Simulation summary

RPBE on r²SCAN geometries gives germanium in place of an titanium atom in amorphous Ru50Ti50 (site average) (remark: the same calculation in r2SCAN missed its lab check; a learned potential made the glass; only 1 site gave a value; sites were chosen for an easy hop of the host's atom) an excess activation energy of vacancy-mediated hopping over Ti's own (hop barrier difference less vacancy binding) of -0.31 eV.

PBEsol on r²SCAN geometries predicts that palladium in place of an titanium atom in amorphous Ru50Ti50 (site average) (remark: the same calculation in r2SCAN missed its lab check; a learned potential made the glass; only 1 site gave a value; sites were chosen for an easy hop of the host's atom) has an excess activation energy of vacancy-mediated hopping over Ti's own (hop barrier difference less vacancy binding) of 0.02 eV.

RPBE on r²SCAN geometries predicts that platinum in place of an titanium atom in amorphous Ti42Si8N50 (site average) (remark: not checked against measurements; a learned potential made the glass; some hops don't start from their lowest state; other atoms move most in some hops; some hops differ from the host atom's; only 2 sites gave a value; sites were chosen for an easy hop of the host's atom) has an excess activation energy of vacancy-mediated hopping over Ti's own (hop barrier difference less vacancy binding) of 0.19 eV.